DFT results

monoclinic HfAg (space group P2₁/m)
functional: LDA (VWN)
calculated electronic band gap: 0.00 eV

Cu2SiS3 (space group Cmc21)
functional: HSE06
calculated electronic band gap: 2.50 eV
lab value: Cu2SiS3 (phase not stated): band gap 2.56 eV

tetragonal CeScSi (space group I4/mmm)
functional: r²SCAN
remark: doubtful: the cell isn't fully relaxed
calculated electronic band gap: 0.00 eV

TaW2Ti (space group C2/m)
functional: HISS
calculated electronic band gap: 0.00 eV

tetragonal BaHgBiH (space group P4/nmm)
functional: HSE06
calculated electronic band gap: 0.00 eV

orthorhombic CrMo₂Co₆Zn₃ (space group Cmmm), fixed CrMo₂Ir₆Zn₃ cell
functional: HSE06
calculated electronic band gap: 0.00 eV

monoclinic ordered Na₀.₅Li₀.₅ZnI₃ (space group Cm)
functional: HSE06
calculated electronic band gap: 3.58 eV

orthorhombic Ag₂GeTe₂Se (space group Cmc2₁), fixed Ag₂GeTe₂S cell
functional: r2SCAN+rVV10
calculated electronic band gap: 0.38 eV